Within DFT-r2SCAN, a Ga vacancy with added H near the interface of Al₂O₃ on GaN(0001) (0.8 Å into the GaN from its (0001) gallium-face interface with Al₂O₃ (interface 1)) (remark: one site in one model; the defect moves or rebonds away from this site; includes a wider rearrangement of the stack; not checked against measurements) is found to have a detachment energy of hydrogen as a free atom, with the charge state staying at +4 of 4.48 eV, a detachment energy of hydrogen as a free atom, with the charge state staying at +3 of 3.93 eV, a detachment energy of hydrogen as a free atom, with the charge state staying at +2 of 4.17 eV, a detachment energy of hydrogen as a free atom, with the charge state staying at +1 of 3.60 eV and an energy released on binding a free H atom when E_F lies at the top of the GaN valence band of 4.13 eV.